Simulation summary

- amorphous gallium zinc oxide with an atomic Ga:Zn ratio of 5:1, Ga atom (neighbours O at 1.81, 1.90, 1.91, 1.94 and 2.15 Å; nearest metal Ga at 2.94 Å; 3.14 Å from the defect) at an O vacancy holding one H (charge 0; as H on metal; the missing O was bonded to 2 Ga and 1 Zn; nearest metals Ga at 1.6 Å, Zn at 2.1 Å, Ga at 2.8 Å, Ga at 3.1 Å and Ga at 3.2 Å): DFT (r2SCAN) (remark: a learned potential made the glass; this form is never the stable one in HSE06) s-orbital spin population in the atom's PAW sphere 0.004 electrons, spin-up minus spin-down p occupancy of the atom's PAW sphere 0.001 electrons, d contribution to the atomic spin moment inside the PAW sphere 0.000 electrons
- near-interface copper interstitial in SiO2/Si(001) model 2, 2.7 Å into the Si from interface 1, bonded to 1 O + 6 Si at charge +1, bonded to 1 O + 1 Si at charge -1: DFT (r2SCAN) (remark: one site in one model; a metastable level in HSE06; includes a wider rearrangement of the stack; its depth differs with its charge) defect level (0/-1) above EV of silicon 0.50 eV